Computed values

| Crystal | Symmetry | Case | Functional | Remark | Result |
|---|---|---|---|---|---|
| Ca2BeN2 | I4/mmm | carbon atom occupying a nitrogen lattice site (CN), site fraction 1/10 | DD-r²SCANH | - | calculated occupied-unoccupied gap 0.000 eV; total spin magnetic moment of the cell 1 μ_B; maximum spin magnetic moment on a single atom 0.368 μ_B |
| TiRuO3 | P21/m | cadmium atom occupying a titanium lattice site (CdTi), site fraction 1/8 | PBEsol | - | calculated occupied-unoccupied gap 0.106 eV |
| Al6C3N2 | R-3m | copper atom occupying an aluminum lattice site (CuAl) (next to 3 C), 4.17% Cu-doped | PBE0 | - | calculated occupied-unoccupied gap 0.000 eV |
| Mo3GaSe3 | P63/m | zinc atom occupying a gallium lattice site (ZnGa), site fraction 1/4 | HSE06 | - | calculated occupied-unoccupied gap 0.000 eV |
| K3HWOS4 | Pmn21 | tantalum atom occupying a tungsten lattice site (TaW), site fraction 1/4 | CAM-B3LYP | - | calculated occupied-unoccupied gap 3.327 eV; total spin magnetic moment of the cell 1 μ_B; maximum spin magnetic moment on a single atom 0.267 μ_B |
| ordered HgS0.1Se0.1Te0.8 | P1 | bismuth atom occupying a tellurium lattice site (BiTe) (site 7 of 8), site fraction 1/16 | r²SCAN+D4 | doubtful: the moment doesn't fit the electron count, so bands are partly filled on this k-mesh | calculated occupied-unoccupied gap 0.000 eV |
| BeCu2SiTe4 | I-42m | bismuth atom occupying a tellurium lattice site (BiTe), site fraction 1/16 | HSE06 | - | calculated occupied-unoccupied gap 0.000 eV |
| Ba3NiO4 | R-3c | germanium atom occupying a nickel lattice site (GeNi), site fraction 1/4 | HLE16 | - | calculated occupied-unoccupied gap 0.872 eV |
| MgGeSn2O6 | R3 | Ga substituting for Sn (site 2 of 2), 1 in 8 | HSE06 | - | calculated occupied-unoccupied gap 1.316 eV; total spin magnetic moment of the cell 1 μ_B; maximum spin magnetic moment on a single atom 0.330 μ_B |
| CaMgGe | P31m | neutral germanium monovacancy (VGe) (next to 3 Ca and 6 Mg), 27-atom host supercell | HISS | - | calculated occupied-unoccupied gap 0.000 eV |
| GeSb2Te4 | R3m | palladium atom occupying a germanium lattice site (PdGe), site fraction 1/7 | HSE06 | doubtful | calculated occupied-unoccupied gap 0.166 eV |
| InGa6N7 | R3 | neutral nitrogen interstitial (N_i), 28-atom host supercell | mBJ | - | calculated occupied-unoccupied gap 1.058 eV |
| Y4Ge7 | P21 | indium atom occupying a germanium lattice site (InGe) (site 2 of 7), site fraction 1/28 | PBEsol | - | calculated occupied-unoccupied gap 0.000 eV |
| AgHg2BSe4 | I-4 | gallium atom occupying a mercury lattice site (GaHg) (site 1 of 2), site fraction 1/8 | PBEsol | - | calculated occupied-unoccupied gap 0.000 eV |
| Ga2AlAsSb2 | Pm | tin atom occupying a gallium lattice site (SnGa) (site 3 of 4), site fraction 1/8 | LDA | - | calculated occupied-unoccupied gap 0.000 eV |
| CN | Pnnm | zinc atom occupying a carbon lattice site (ZnC), site fraction 1/16 | SCAN+rVV10 | - | calculated occupied-unoccupied gap 1.709 eV |
| In7P2As2Sb3 | R3m | gallium atom occupying an indium lattice site (GaIn) (site 6 of 7), 14.3% Ga-doped | HSE06 | - | calculated occupied-unoccupied gap 0.000 eV |
| Sn4S3Se5 | P3m1 | As substituting for Se (site 2 of 5), 1 in 15 | rev-vdW-DF2 | doubtful: the moment doesn't fit the electron count, so bands are partly filled on this k-mesh | calculated occupied-unoccupied gap 0.000 eV |
| ordered Al2Zr0.5Ti0.5O5 | Amm2 | neutral aluminum monovacancy (VAl) (site 2 of 2), 48-atom host supercell | optB88-vdW | - | calculated occupied-unoccupied gap 0.612 eV |
| Ga3As2Sb | P-4m2 | neutral arsenic monovacancy (VAs) (site 3 of 3), 24-atom host supercell | HSE06 | - | calculated occupied-unoccupied gap 0.000 eV |
| Sn3Ge13 | Cm | Al substituting for Sn (site 3 of 3), 1 in 6 | HSE06 | - | calculated occupied-unoccupied gap 0.000 eV |
| CdSnO3 | Pnma | bismuth atom occupying a tin lattice site (BiSn), site fraction 1/8 | HSE06 | - | calculated occupied-unoccupied gap 0.000 eV |
| K2CdSn | Cmcm | neutral cadmium monovacancy (VCd), 32-atom host supercell | r²SCAN+D3(BJ) | - | calculated occupied-unoccupied gap 0.000 eV |
| Cd3ZnS3Te | Cm | Cu substituting for Zn, 1 in 4 | LDA | - | calculated occupied-unoccupied gap 0.000 eV |
| B2AsP | P-4m2 | neutral arsenic monovacancy (VAs), 32-atom host supercell | HSE06+D3(BJ) | - | calculated occupied-unoccupied gap 0.000 eV |
| PtGeS2Se | C2/m | phosphorus atom occupying a sulfur lattice site (PS) (2-fold site), 12.5% P-doped | HSE06 | - | calculated occupied-unoccupied gap 0.950 eV; total spin magnetic moment of the cell 1 μ_B; maximum spin magnetic moment on a single atom 0.469 μ_B |
| Hg5BiTe6 | P1 | closely spaced impurity pair | r2SCAN | - | calculated occupied-unoccupied gap 0.000 eV |
| ordered Sn0.5Ge0.125Si0.375 | Amm2 | lead atom occupying a germanium lattice site (PbGe), site fraction 1/4 | SCAN+rVV10 | - | calculated occupied-unoccupied gap 0.000 eV |
| KH | Fm-3m | neutral hydrogen monovacancy (VH), 32-atom host supercell | mBJ | - | calculated occupied-unoccupied gap 3.194 eV |
| HfTiNiSi2 | I-4m2 | niobium atom occupying a hafnium lattice site (NbHf), site fraction 1/5 | r²SCAN+rVV10 | - | calculated occupied-unoccupied gap 0.000 eV |
| Ga3Al2N2As3 | Cm | - | LDA | - | calculated occupied-unoccupied gap 0.000 eV |
| Cu2ZnGeTe4 | I-42m | silicon atom occupying a germanium lattice site (SiGe), site fraction 1/4 | BEEF-vdW | - | calculated occupied-unoccupied gap 0.000 eV |